CrZn2Te3 (Imm2) by WC → magnetic moment 0.7 μB per atom
FeCoPt2 (Pmmm) by GGA-PBEsol → magnetic moment 1.4 μB per atom
MnCoNi6 (P4/mmm), -1% [001] uniaxial strain by GGA-PBE → magnetic moment 1.1 μB per atom
NbWTiVO8 (Cm) by HSEsol → magnetic moment 0.1 μB per atom
MoMn3Zn4 (P4/mmm) by GGA-PBEsol → magnetic moment 1.2 μB per atom
Al2RuFeO6 (C2/m) by HSE → magnetic moment 0.5 μB per atom
CoCu2Al (R-3m) by WC → magnetic moment 0.4 μB per atom
TiNbCo4 (F-43m) by GGA-PBE → magnetic moment 0.2 μB per atom
Ni2MnHg (Fm-3m) by GGA-PBEsol → magnetic moment 1.1 μB per atom
AuInCr4S8 (F-43m), FM ordering by DFT-LDA → magnetic moment 0.8 μB per atom
CsLiCoF4 (P4/mmm) by HSE03 → magnetic moment 0.0 μB per atom
2H-AgNiO2 (P63/mmc) by LDA+U → magnetic moment 0.2 μB per atom
Fe5Co4Mn (P4/mmm) by GGA-PBEsol → magnetic moment 2.1 μB per atom
CrSBr (chromium sulfide bromide), 2D slab by DFT-LDA → magnetic moment 1.0 μB per atom
NiFI, 2D slab by GGA-PBE → magnetic moment 0.6 μB per atom
MnWSn (P63/mmc), in the MnFeSn lattice by DFT-LDA → magnetic moment 0.7 μB per atom